Calculated properties

Formula, System, Theory, Wiberg bond index between Ge and the ligand's phenolic O, "WBO(Ge–O, ligand carbonyl)", WBI(Ge–OH), WBI(Ge–OH₂)
[Ge(C6H5O3)(OH)3(H2O)] in aqueous solution, "distorted octahedral, singlet, ligand bound by 1 carbonyl O and 1 phenolic O; ligand, in any protonation state: maltolate", ωB97M-V/SMD//B3LYP-D4 with no outer waters, 0.54, 0.42, 0.68, 0.17